Simulation summary

Q: What does optPBE-vdW give for palladium oxide (PdO2) [R-3m, no. 166] (remark: doubtful)?
A: The hole conductivity effective mass (directional harmonic mean) is 3.581 m_e.